Ti5Au in P4/mmm, No. 123 was studied in GGA-PBEsol, where its electronic density of states near the Fermi level (within about 0.2 eV) equals 1.210 states/eV per atom, its G_Hill equals 48.93 GPa, its Young's modulus (Voigt–Reuss–Hill average) equals 130.2 GPa, its C11 equals 202.2 GPa, its C12 equals 65.94 GPa and its C13 equals 112.6 GPa.